Simulation summary

Crystal & Symmetry & Theory & Cell volume per atom [Å^3/atom] \\
\hline
cubic Tl2CrI6 & Fm-3m & r2SCAN+U+rVV10 & 36.3 \\